Simulation summary

r2SCAN+rVV10 predicts that the BaO-terminated BaZrO3(001)–Pt(111) interface has an equilibrium interfacial distance d_0 of 2.52 angstrom. r2SCAN+rVV10 gives hexagonal PtSn(10-11) on trigonal TiS2(0001) (remark: this method failed a lab check: work of separation) an interface separation energy of 1.16 J/m². r2SCAN gives α-FeSi2/Si(111), with Te segregation an interface energy E_int of 1.48 J/m². r2SCAN+rVV10 with HSE06 band edges predicts that HfO2(001) (Pbca)/tetragonal Ba2OTe(001) has a band offset VBM(HfO2) − VBM(Ba2OTe) of -3.95 eV and a band offset CBM(HfO2) − CBM(Ba2OTe) of -0.35 eV. r2SCAN+rVV10 predicts that orthorhombic AlGaN2(010) on hexagonal Ti(10-11), which rearranged (remark: an idealized interface; this method failed its lab check) has a reciprocal of the frozen-ion interface capacitance per unit area of -1.1 m²/F and a frozen-ion interfacial contribution to the equivalent oxide thickness of -0.4 angstrom. r2SCAN+rVV10 with HSE06 band edges gives hexagonal BN(0001)/trigonal Pd3P2S8(0001) a band offset VBM(BN) − VBM(Pd3P2S8) of -0.17 eV and a band offset CBM(BN) − CBM(Pd3P2S8) of 2.83 eV. r2SCAN with HSE06 band edges predicts that Ni2In/diamond(110) (remark: this method failed its lab check) has an electron injection barrier of 4.07 eV and a hole injection barrier of 1.23 eV. dielectric-dependent PBE0 gives amorphous Ta0.7P0.3O2.5 on InGaSb2 (remark: a learned potential made the glass; this method failed its lab check) a calculated forbidden gap width of the dielectric of 6.079 eV. r2SCAN+rVV10 with HSE06 band edges predicts that single-layer Bi2Se3/1T-TaSe2 (remark: this method failed a lab check: a barrier's change between two contacts, against spectra) has a hole injection barrier of 1.316 eV. r2SCAN+rVV10 gives Fm-3m Pt(111) on Cc Cu2SiS3(010) (remark: this method failed a lab check: work of separation) an interface separation energy of 2.12 J/m². r2SCAN+rVV10 with HSE06 band edges gives tetragonal MgSiAs2(101)/orthorhombic Ba2PdF6(100) a band offset VBM(MgSiAs2) − VBM(Ba2PdF6) of 2.88 eV and a band offset CBM(MgSiAs2) − CBM(Ba2PdF6) of 0.61 eV. r2SCAN gives TiAl3/6H-SiC(000-1) an interface energy E_int of 1.61 J/m².